Simulation summary

* In<sub>3</sub>P<sub>2</sub>As (space group I-4m2): PBE+D3(BJ) (remark: doubtful: it includes the strain energy of another functional's geometry) energy of formation -0.18 eV per atom
* vanadium tungsten nitride VWN<sub>2</sub> (space group Imm2): BLYP (remark: doubtful: it includes the strain energy of another functional's geometry) energy of formation -0.61 eV per atom
* ordered ZnSe<sub>0.8</sub>Te<sub>0.2</sub> (space group I-4m2): PBEsol energy of formation -0.60 eV per atom
* Li6Ta2NbO6 (space group P-31m): SCAN (remark: doubtful: it includes the strain energy of another functional's geometry) energy of formation -1.84 eV per atom
* RuIrZnSn (space group P4mm): PBE (remark: doubtful: it includes the strain energy of another functional's geometry) energy of formation 0.00 eV per atom
* ordered Hf<sub>0.5</sub>Zr<sub>0.5</sub>NCl (space group R3m), freestanding sheet, number of layers: 1: PBE (remark: doubtful: it includes the strain energy of another functional's geometry) energy of formation -1.97 eV per atom
* MgZnAl4O8 (space group F-43m): LDA energy of formation -3.17 eV per atom
* WMoSeTe3 (space group Pm): rev-vdW-DF2 energy of formation -0.26 eV per atom
* rock-salt NaF (space group Fm-3m): SCAN (remark: doubtful: it includes the strain energy of another functional's geometry) energy of formation -2.99 eV per atom [observed: formation enthalpy -571 kJ/mol (298 K)]
* tetragonal BaFe2As2 (space group I4/mmm): SevenNet-l3i5 (machine-learned potential) energy of formation -0.59 eV per atom
* ruthenium iridium oxide Ru<sub>3</sub>IrO<sub>8</sub> (space group P2/m): r2SCAN (remark: doubtful: it includes the strain energy of another functional's geometry) energy of formation -1.13 eV per atom
* ordered In<sub>0.5</sub>Al<sub>0.5</sub>As<sub>0.5</sub>Sb<sub>0.5</sub> (space group R3m): PBE (remark: doubtful: it includes the strain energy of another functional's geometry) energy of formation -0.18 eV per atom
* Al<sub>2</sub>InScZn<sub>2</sub>O<sub>8</sub> (space group C2/m): PBEsol energy of formation -2.42 eV per atom
* ordered Zn<sub>0.5</sub>Cd<sub>0.5</sub>Se<sub>0.5</sub>S<sub>0.5</sub> (space group Pm): PBEsol energy of formation -0.65 eV per atom
* ordered Ta<sub>0.5</sub>Nb<sub>1.5</sub>VN<sub>3</sub> (space group P3m1): r2SCAN energy of formation -1.32 eV per atom
* Sn4GeSi3 (space group Pmm2): LDA (remark: doubtful: it includes the strain energy of another functional's geometry) energy of formation 0.14 eV per atom
* In5PAs4 (space group I-4m2): r2SCAN energy of formation -0.38 eV per atom
* In2Ga2Se3S, sheet: PBEsol energy of formation -0.51 eV per atom
* NbTaYLaO<sub>8</sub> (space group C2): PBEsol energy of formation -3.30 eV per atom
* Sn<sub>5</sub>Si<sub>4</sub>C<sub>3</sub> (space group Cm): MACE-MPA-0 (machine-learned potential) energy of formation 0.40 eV per atom
* ordered In<sub>0.25</sub>Ga<sub>0.75</sub>As (space group Cm): PBE energy of formation -0.29 eV per atom
* CdHgSSe (space group R3m): PET-OMAD-S (machine-learned potential) energy of formation -0.39 eV per atom
* monoclinic GaAlO3 (space group C2/m): LDA energy of formation -2.80 eV per atom
* Nb3S2O2 (space group Pm): MACE-MPA-0 (machine-learned potential) energy of formation -1.51 eV per atom